First-principles data

Crystal  System  Functional  Remark  Result
am-InGaZnO4  O atom (bonded to 2 In and 2 Zn; 3.70 Å from the defect) at interstitial H (charge +1; as a hydroxyl; nearest metals Ga at 2.3 Å, In at 2.6 Å, Ga at 2.6 Å, Zn at 2.7 Å and Ga at 2.9 Å)  LAK on r2SCAN geometries  such values missed their lab check; a learned potential made the glass  C_Q(¹⁷O) -3.05 MHz
amorphous In-Ga-Zn-O (In:Ga:Zn = 1:1:2)  O atom (bonded to 2 In and 2 Ga; 3.09 Å from the defect) at an O vacancy holding one H (charge -1; as H on metal; the missing O was bonded to 2 Ga and 1 Zn; nearest metals In at 1.8 Å, Zn at 2.1 Å, Ga at 2.7 Å, In at 3.0 Å and Ga at 3.1 Å)  DFT-r2SCAN  such values missed their lab check; a learned potential made the glass; it may ionize in a larger cell; metals trap two of the electrons, and in HSE06 such forms are almost never as stable as charge +1  C_Q(¹⁷O) 1.67 MHz; asymmetry ηQ of the quadrupole coupling tensor 0.62
am-In2O3  O atom (bonded to 3 In; 3.61 Å from the defect) at interstitial H (charge -1; as a hydroxyl; nearest metals In at 2.7 Å, In at 2.8 Å, In at 2.9 Å, In at 3.0 Å and In at 3.1 Å)  LAK on r2SCAN geometries  such values missed their lab check; a learned potential made the glass; it may ionize in a larger cell; metals trap two of the electrons, and in HSE06 such forms are almost never as stable as charge +1  C_Q(¹⁷O) 4.56 MHz
amorphous In-Ga-Zn oxide (In:Ga:Zn = 3:1:1)  O atom (bonded to 2 In and 1 Zn; 3.64 Å from the defect) at an O vacancy holding one H (charge +1; as H on metal; the missing O was bonded to 2 In and 1 Zn; nearest metals In at 1.9 Å, In at 2.2 Å, Zn at 3.0 Å, Ga at 3.2 Å and In at 3.7 Å)  HSE06 on r2SCAN geometries  such values missed their lab check; a learned potential made the glass; includes a lasting rearrangement of the glass  C_Q(¹⁷O) 4.75 MHz
amorphous In-Ga-Zn oxide (In:Ga:Zn = 2:1:2)  O atom (bonded to 1 In, 2 Ga and 1 Zn; to 1 In and 2 Ga without the defect; 2.07 Å from the defect) at interstitial H (charge -1; as a hydroxyl; nearest metals Zn at 2.3 Å, In at 2.5 Å, Zn at 2.5 Å, In at 2.6 Å and Ga at 2.7 Å)  DFT-r2SCAN  such values missed their lab check; a learned potential made the glass; it may ionize in a larger cell; metals trap two of the electrons, and in HSE06 such forms are almost never as stable as charge +1; includes a lasting rearrangement of the glass  C_Q(¹⁷O) 4.14 MHz; asymmetry ηQ of the quadrupole coupling tensor 0.57
amorphous In-Ga-Zn-O (In:Ga:Zn = 10:1:1)  O atom (bonded to 3 In at 2.06 to 2.13 Å), defect-free, quenched sample 1  r2SCAN with semicore states  such values missed their lab check; a learned potential made the glass  C_Q(¹⁷O) 4.34 MHz
amorphous In-Ga-Zn-O (In:Ga:Zn = 4:2:3)  O atom (bonded to 3 In and 1 Zn; 3.10 Å from the defect) at interstitial H (charge -1; as H on metal; nearest metals In at 1.9 Å, In at 1.9 Å, Zn at 3.5 Å, Zn at 3.5 Å and In at 3.6 Å)  HSE06 on r2SCAN geometries  such values missed their lab check; a learned potential made the glass; usually not the lowest form at this charge; includes a lasting rearrangement of the glass  C_Q(¹⁷O) -1.75 MHz
amorphous In-Ga-Zn-O (In:Ga:Zn = 2:1:1)  O atom (bonded to 3 In and 1 Zn at 1.98 to 2.48 Å), defect-free, quenched sample 3  LAK on r2SCAN geometries  such values missed their lab check; a learned potential made the glass; the sign means little, as η is near 1  C_Q(¹⁷O) -1.00 MHz
a-In-Zn-O (cation ratio In:Zn = 1:1)  O atom (bonded to 2 In and 1 Zn; to 3 In and 1 Zn without the defect; 3.63 Å from the defect) at an O vacancy holding one H (charge -1; as H on metal; the missing O was bonded to 2 In and 1 Zn; nearest metals In at 1.6 Å, In at 1.8 Å, Zn at 2.3 Å, In at 3.2 Å and In at 3.3 Å)  DFT-r2SCAN  such values missed their lab check; a learned potential made the glass; the structure isn't a minimum in HSE06; it may ionize in a larger cell; metals trap two of the electrons, and in HSE06 such forms are almost never as stable as charge +1; the sign means little, as η is near 1  C_Q(¹⁷O) -3.38 MHz; asymmetry ηQ of the quadrupole coupling tensor 0.91
amorphous In-Ga-Zn-O (In:Ga:Zn = 5:1:3)  O atom (bonded to 2 In and 1 Ga; 3.85 Å from the defect) at interstitial H (charge -1; as a hydroxyl; nearest metals Zn at 2.4 Å, Ga at 2.5 Å, In at 2.6 Å, In at 2.7 Å and In at 2.8 Å)  LAK on r2SCAN geometries  such values missed their lab check; a learned potential made the glass; metals trap two of the electrons, and in HSE06 such forms are almost never as stable as charge +1  C_Q(¹⁷O) 4.07 MHz
amorphous In-Ga-Zn-O (In:Ga:Zn = 1:3:6)  O atom (bonded to 4 Zn; 2.81 Å from the defect) at an O vacancy holding one H (charge -1; as H on metal; the missing O was bonded to 2 Ga and 2 Zn; nearest metals Ga at 1.8 Å, Ga at 2.2 Å, Zn at 2.4 Å, Zn at 2.6 Å and Zn at 2.9 Å)  LAK on r2SCAN geometries  such values missed their lab check; a learned potential made the glass; metals trap two of the electrons, and in HSE06 such forms are almost never as stable as charge +1  C_Q(¹⁷O) 2.75 MHz
amorphous In-Ga-Zn-O (In:Ga:Zn = 1:2:1)  O atom (bonded to 1 In, 1 Ga and 1 Zn; 2.92 Å from the defect) at an O vacancy holding one H (charge -1; as H on metal; the missing O was bonded to 1 Ga and 3 Zn; nearest metals Zn at 1.7 Å, Zn at 1.8 Å, Zn at 2.3 Å, Ga at 2.8 Å and In at 3.5 Å)  HSE06 on r2SCAN geometries  such values missed their lab check; a learned potential made the glass; metals trap two of the electrons, and in HSE06 such forms are almost never as stable as charge +1  C_Q(¹⁷O) 5.64 MHz
a-Ga-Zn-O (cation ratio Ga:Zn = 1:1)  O atom (bonded to 2 Ga and 1 Zn; 2.81 Å from the defect) at an O vacancy holding one H (charge +1; as H on metal; the missing O was bonded to 2 Ga and 2 Zn; nearest metals Zn at 1.6 Å, Zn at 1.9 Å, Ga at 3.1 Å, Zn at 3.1 Å and Ga at 3.2 Å)  LAK on r2SCAN geometries  such values missed their lab check; a learned potential made the glass; includes a lasting rearrangement of the glass  C_Q(¹⁷O) 5.65 MHz
amorphous In-Ga-Zn-O (In:Ga:Zn = 2:1:3)  O atom (bonded to 2 In and 1 Zn; 3.01 Å from the defect) at an O vacancy holding one H (charge -1; as H on metal; the missing O was bonded to 2 In and 1 Zn; nearest metals Zn at 1.8 Å, In at 2.1 Å, In at 2.3 Å, In at 3.3 Å and In at 3.4 Å)  DFT-r2SCAN  such values missed their lab check; a learned potential made the glass; metals trap two of the electrons, and in HSE06 such forms are almost never as stable as charge +1; includes a lasting rearrangement of the glass  C_Q(¹⁷O) 4.82 MHz; asymmetry ηQ of the quadrupole coupling tensor 0.11
a-In-Ga-O (cation ratio In:Ga = 3:1)  O atom (bonded to 3 In; 2.41 Å from the defect) at interstitial H (charge -1; as a hydroxyl; nearest metals In at 2.7 Å, In at 2.7 Å, In at 2.7 Å, In at 2.8 Å and In at 2.9 Å)  DFT-r2SCAN  such values missed their lab check; a learned potential made the glass; it may ionize in a larger cell; metals trap two of the electrons, and in HSE06 such forms are almost never as stable as charge +1  C_Q(¹⁷O) 4.80 MHz; asymmetry ηQ of the quadrupole coupling tensor 0.21
amorphous In-Zn oxide (In:Zn = 1:3)  O atom (bonded to 1 In and 3 Zn at 1.96 to 2.08 Å), defect-free, quenched sample 1  HSE06 on r2SCAN geometries  such values missed their lab check; a learned potential made the glass  C_Q(¹⁷O) 2.86 MHz
a-In-Ga-O (cation ratio In:Ga = 1:5)  O atom (bonded to 3 Ga; 2.65 Å from the defect) at an O vacancy holding two H (charge 0; as two H on metals; the missing O was bonded to 3 Ga; nearest metals Ga at 2.0 Å, Ga at 2.0 Å, Ga at 2.5 Å, Ga at 3.2 Å and Ga at 3.6 Å)  DFT-r2SCAN  such values missed their lab check; a learned potential made the glass  C_Q(¹⁷O) 5.60 MHz; asymmetry ηQ of the quadrupole coupling tensor 0.82
a-Ga-Zn-O (cation ratio Ga:Zn = 5:1)  O atom (bonded to 2 Ga and 2 Zn at 1.92 to 2.10 Å), defect-free, quenched sample 1  LAK on r2SCAN geometries  such values missed their lab check; a learned potential made the glass; the sign means little, as η is near 1  C_Q(¹⁷O) -1.62 MHz